RbCaAs (P4/nmm, #129) by r²SCAN+rVV10 -> density 3.23 g/cm³, energy above competing phases -90 meV/atom, cohesive energy 3.08 eV/atom
MgHgZn2S4 (I-4, #82) by r2SCAN meta-GGA -> volume 21.7 Å³ per atom
Ba2RhAg (P6_3/mmc, #194) by vdW-DF-cx -> calculated band gap 0.00 eV
SrAl2Te2Se2 (Cccm, #66) by HSE06 hybrid DFT -> calculated least direct gap 3.01 eV, calculated band gap with spin-orbit coupling 2.84 eV
Nb4SiTe4 (Pbam, #55) by r2SCAN meta-GGA -> net moment 0.00 μB per atom
CuCd2InS4 (Pmn2_1, #31) by r2SCAN meta-GGA -> energy of formation -0.72 eV per atom
SrCuScTe3(011) slab (Cmcm, #63) by r²SCAN+rVV10 -> ionization potential 4.79 eV
La16Ni7MnIr8O48 (P-1, #2) by r²SCAN+U (remark: the magnetic order is undecided) -> largest atomic moment 3.81 μB, magnetisation 0.08 T, lead of parallel spins over the best other order -17 meV per magnetic atom
Bi2GeO5 (Cmc21), (310) surface by r2SCAN meta-GGA -> ionization potential 6.40 eV
MgZnS2(113) slab (P-4m2, #115) by r2SCAN meta-GGA -> surface energy 0.78 J/m²
Ta2VC3 (P-3m1, #164) by r2SCAN meta-GGA -> density 11.85 g/cm³, energy above competing phases 48 meV/atom, cohesive energy 7.85 eV/atom, states at Fermi level 0.31 per eV per atom
Na4AlTiGe2O8(PO4) (Cc) by r2SCAN meta-GGA -> density 3.54 g/cm³, energy above competing phases 47 meV/atom, cohesive energy 5.17 eV/atom